According to PBEsol ΔSCF on HSE06 geometries, a Si atom (bonded to 3 O at 1.60 to 1.65 Å and 1 Si at 2.37 Å; bonded to the added O; 0.6 Å into the Si from the interface) at a regular Si-Si bond with added H and OH (charge 0; 0.6 Å into the Si from the interface) in a stack of SiO2-covered Si(001) (model #2) (remark: atoms' shifts narrowly missed their lab check; one small model of the interface; the frozen core made Si's shifts 12% too large in test molecules) has a Si 2p XPS chemical shift from the mean binding energy inside the defect-free silicon of 2.10 eV, a Si 2p initial-state shift with respect to the average binding energy in the interior of the silicon without the defect of 0.99 eV and a core-hole relaxation contribution to the Si 2p photoelectron binding-energy shift, with zero at the mean line inside the defect-free silicon of 1.11 eV.